At the r²SCAN-D4/SMD//B3LYP-D4 with no outer waters level, the aqueous conversion of [CeF4(OH)(H2O)]²⁻ (octahedral, doublet) to [CeF4(OH)]²⁻ (trigonal bipyramidal, doublet) (balanced by liquid water) (remark: not checked against measurements; Ce's f orbital was held fixed, which can move it by several kJ/mol) shows a standard Gibbs energy change at 25 °C of 0.0 kJ/mol.
According to r²SCAN+rVV10, (Ca, Zr)-codoped w-AlN with Ca on 8.33% and Zr on 8.33% of cation sites ((0001) film at +2% biaxial strain, one quasi-random Al40Ca4Zr4N48 cell, single domain) has a clamped-ion piezoelectric constant e33 of -0.37 C/m², an internal-strain part of the piezoelectric constant e33 of 2.60 C/m² and a clamped-ion elastic constant C33 of 387 GPa.
According to LAK ΔSCF on r²SCAN geometries, a Ti atom (bonded to 5 N at 2.05 to 2.15 Å and 1 O at 2.16 Å; bonded to the added O; in the electrode's outer plane) at interstitial O (2.1 Å into the monoclinic HfO2(010) from the electrode's outer plane) in a stack of monoclinic HfO2(010) between TiN(001) electrodes (remark: atoms' shifts narrowly missed their lab check; one small model of the interface; the stack has a lower, rebuilt form; includes a wider rearrangement of the stack; atoms move off their sites) has a core-level Ti 2p3/2 binding energy (from the Fermi level, calibrated to one measured line) of 455.07 eV and a core-level Ti 2p binding-energy shift (relative to the mean line inside the electrode without the defect) of 0.10 eV.
At the transition-state theory on rev-vdW-DF2//r²SCAN+rVV10 (no better than guessing on published processes) level, the initial uptake of bis(tert-butylimido)bis(dimethylamido)molybdenum with no inhibitor on Cu₂O(100) (native Cu oxide model, 5.6 bridging OH/nm²) vs. a-SiO₂ (4.1 OH/nm²) (precursor at 10 Pa) (remark: this method missed its lab check on sticking probabilities; first steps on ideal surfaces, not a film's selectivity; one patch of a glass that a learned potential made; the slab has a lower form; this approach missed its lab check on selectivity; uptake on SiO2 may be too high) shows a log10 of the uptake rate on oxidised Cu over that on SiO2 (150 °C) of -2.8, a log10 of the uptake rate on oxidised Cu over that on SiO2 (250 °C) of -4.2 and a log10 of the uptake rate on oxidised Cu over that on SiO2 (350 °C) of -5.1.
At the r²SCAN on r²SCAN+rVV10 geometries level, an F atom (bonded to C) of intact adsorbed CF on bare Cu(111) (coverage 1.14 per nm²) shows a Bader charge of F (ground state) of -0.65 e, a Bader charge of F (with the core hole, counting its charge) of 0.00 e and an adsorbate's gain of Bader electrons with the core hole (which overstates the charge transfer) of 0.86.
At the PBE0-D3(BJ) on a saddle from the learned potential OrbMol-v2 level, the gas-phase ligand exchange IrCl(CO)3 + Al(CH3)3 → Ir(CH3)(CO)3 + Al(CH3)2Cl (remark: not checked against measurements; DFT didn't confirm this saddle) shows a transition-state electronic energy relative to the separated reactants (singlet path) of -36.2 kJ/mol.
According to ωB97M-V/SMD//B3LYP-D4 with no outer waters, the aqueous conversion of C4H7NO4 (singlet, closed by a hydrogen bond from an acidic OH to another of its oxygens, protonated at amine N and carboxyl O) to C4H7NO4 (singlet, protonated at amine N and carboxyl O) (ligand, in any protonation state: L-aspartate) (remark: not checked against measurements) has a standard Gibbs energy change at 25 °C of 5.0 kJ/mol.
According to r²SCAN + Kubo-Greenwood on PBEsol geometries, germanium atoms randomly occupying silicon lattice sites in NiSi in Pnma (12.0 per 100 lattice sites, or 24% of the Si sites, atoms at rest, averaged over directions) (remark: not checked against measurements; the extrapolation to zero broadening is over 20% unsure; may be somewhat high, as the method gives the perfect crystal a resistivity too) has a residual resistivity of 4.9 μΩ cm and a residual resistivity per defect concentration of 0.41 μΩ cm per % of sites.